Simulation summary

crystal, space group, theory, L* value, a*, CIELAB b*, metric chroma C*_ab
V3CrMn4, P4/mmm, r2SCAN, 74, 4, 1, 4
Ca3Ge4Rh4, I-43m, r2SCAN, 72, 2, -3, 3
Ni4Si2Zr, P42/mnm, r2SCAN, 78, 4, 8, 8
Ca2PtZn6, P-3m1, r2SCAN, 88, 0.00, 4, 4
S2V, R-3m, r2SCAN+rVV10, 72, -5, 15, 16
AuGaZnZr, Pmmm, r2SCAN, 73, 2, -1, 2
B6Sc2V, P6/mmm, r2SCAN, 75, -1, 4, 5
Nb14TaTi, Cmmm, r2SCAN, 78, 2, -2, 3
CuGa2PdSc4, R-3m, r2SCAN, 71, 0.00, 5, 5
In6Sr, P4/nbm, r2SCAN, 87, -1, -1, 2
Sb5TeY6, C2/m, r2SCAN+rVV10, 69, -1, 1, 1
V3Mn4Ge, Pmmm, r2SCAN, 76, 1, 1, 1
Pd2ScSi, Cmcm, r2SCAN, 76, -1, 2, 3
IrNb6Ta, Pm-3, r2SCAN, 84, -1, 2, 2
BBaGa2Ru2, P4/mmm, r2SCAN, 69, 3, -2, 4
MnNbSi2Y2, P-4m2, r2SCAN, 74, -1, -1, 1
K3NaOs2O9, P63/mmc, r2SCAN, 47, -1, -8, 8
Mo2W, P-1, r2SCAN, 81, 1, 0.00, 1
A15 GeTa3, Pm-3n, r2SCAN, 79, 1, 1, 2
Cu2ScZn2, I4/mmm, r2SCAN, 81, 8, 11, 14
Ca2Ga3Ir2, C2/m, r2SCAN, 75, 4, 8, 9
Cu2NbPd9, P4/mmm, r2SCAN, 84, -1, 6, 6
Hf2In, P63/mmc, r2SCAN, 75, -3, 2, 4
BiLaTeY, R3m, r2SCAN+rVV10, 64, -3, -4, 5
CoTi2V3, R-3m, r2SCAN, 82, 2, 5, 5
AlAuSr, P63/mmc, r2SCAN, 82, 2, 0.00, 2
Ga2MgRu2, P4/mbm, r2SCAN, 78, 3, 11, 12
AuMg2SnSr, I4mm, r2SCAN, 82, -4, 2, 5
Co2CrNi, P4/mmm, r2SCAN, 87, -2, 0.00, 2
In2Te3, C2/m, r2SCAN+rVV10, 71, -2, -4, 4
Tm2OsB6, Pbam, r2SCAN, 73, -1, 0.00, 1
Ge2InY2, P4/mbm, r2SCAN, 77, 5, -2, 6